formula & space group & system & method & remark & result \\
\hline
(10$\bar{1}$1) ScCo$_6$Ge$_6$ surface & No. 191 & d$_{slab}$ = 11.3 Å & HISS & - & density of states within about 0.2 eV of the Fermi energy 0.304 states/eV per atom \\
(100) Sr$_2$Pd$_4$P$_3$ surface & No. 119 & d$_{slab}$ = 8.4 Å & PBEsol & - & density of states within about 0.2 eV of the Fermi energy 0.455 states/eV per atom \\
B4P2AsSb & R3m & neutral Sb vacancy, 72-atom cell & r²SCAN & - & total spin magnetic moment of the cell 1 μ_B; largest local spin magnetic moment μ$_{spin}$ 0.392 μ_B \\
Hf$_4$TiS$_{10}$ & No. 164 & neutral S monovacancy (site 2 of 5), 45-site supercell & r²SCAN+D3(BJ)-ATM & - & total spin magnetic moment of the cell 1.976 μ_B; largest local spin magnetic moment μ$_{spin}$ 0.537 μ_B \\
(100) KBiO$_2$ surface & No. 15 & d$_{slab}$ = 12.8 Å & PBEsol & - & CBM depth below vacuum 3.32 eV \\
MnCo$_2$Ni$_4$ & No. 8 & - & r²SCAN & - & magnetic moment 1.45 μB per atom \\
heterogenite-3R (HCoO$_2$) & - & (10$\bar{1}$0) face, d$_{slab}$ = 5.8 Å & HSE06 & doubtful & electron work function 6.47 eV \\
(100) CaPdAuAg surface & No. 119 & d$_{slab}$ = 4.2 Å & PBEsol & - & calculated E$_{gap}$ 0.00 eV \\
Nb$_2$Se$_3$ & No. 156 & freestanding sheet, layer count 1 & rVV10 & doubtful & electron work function 5.24 eV \\
Pt$_3$Al & No. 221 & - & HSE06 & - & density of states within about 0.4 eV of the Fermi energy 0.502 states/eV per atom \\
Au$_4$Cu$_3$In & No. 12 & neutral Cu monovacancy (next to 8 Au and 4 Cu), vs. pure elements, 32 atoms/cell & SevenNet-0 (machine-learned potential) & doubtful: it relaxed to a cell whose proportions differ from the given one's by over 8% & E$_f$ 0.22 eV \\
Rh$_2$CuAl & No. 225 & Pt at the Cu position, 1 of 8 replaced & r²SCAN & - & lattice constant a 5.944 angstrom; average distance from the dopant site to its 8 nearest neighbors 2.606 angstrom; lattice volume change on a per-atom basis 1.323 % \\
SrBeAsH & No. 156 & neutral H self-interstitial, vs. pure elements, 36 atoms/cell & HSE06 & doubtful: it includes the strain energy of another functional's geometry & E$_f$ 1.77 eV \\
Pt2PdIn4 & R-3m & (10-11) surface, 3.6 Å film & LDA & doubtful: it includes the strain energy of another functional's geometry & surface energy per unit area 1.01 J/m^2 \\
PbCd$_3$Se$_2$Te$_2$ & No. 8 & Bi at the Te position (next to 4 Cd), 1 of 8 replaced & rev-vdW-DF2 & doubtful: it includes the strain energy of another functional's geometry & substitution energy 1.49 eV \\
MnAu$_7$ & No. 139 & neutral Au monovacancy (site 2 of 3), 32-atom supercell, Au-rich conditions & PBEsol & - & E$_f$ 0.75 eV \\
Sr$_3$Al$_2$As$_4$ & No. 15 & Ni at the Al position, 1 of 8 replaced & r²SCAN & - & lattice constant a 13.58 angstrom; lattice parameter b 10.49 angstrom; unit cell dimension c 6.756 angstrom; average distance from the dopant site to its 4 nearest neighbors 2.431 angstrom; lattice volume change on a per-atom basis -0.993 % \\
Ga5AlAs5Sb & Pm & Zn substituting for Al, 1 in 4 & r²SCAN & - & substitution energy 0.87 eV \\
(110) Cs$_5$H$_4$Br surface & No. 12 & d$_{slab}$ = 13.0 Å & HSE06 & - & CBM depth below vacuum 0.67 eV \\
ZrTaW$_2$C$_4$ & No. 11 & - & r²SCAN & - & calculated E$_{gap}$ 0.00 eV \\
alpha-HgS & - & Ge at the S position, 1 of 12 replaced & r²SCAN+D3(BJ) & - & lattice constant a 4.165 angstrom; unit cell dimension c 9.502 angstrom; average distance from the dopant site to its 2 nearest neighbors 2.514 angstrom; lattice volume change on a per-atom basis 0.009 % \\
MnTe2 & P-3m1 & sheet, 2 layers & r²SCAN+rVV10 & - & energy of cleavage 0.48 J/m^2 \\
LiAc$_2$FeO$_6$ & No. 225 & neutral Li-on-Fe antisite, 40-site supercell & HISS & not the ground state & calculated ε(lowest unoccupied) − ε(highest occupied) 0.000 eV; total spin magnetic moment of the cell 13 μ_B; largest local spin magnetic moment μ$_{spin}$ 2.826 μ_B \\
RbO$_2$F$_2$ & No. 12 & - & r²SCAN & doubtful: it includes the strain energy of another functional's geometry & ΔH$_f$ -1.03 eV atom⁻¹ \\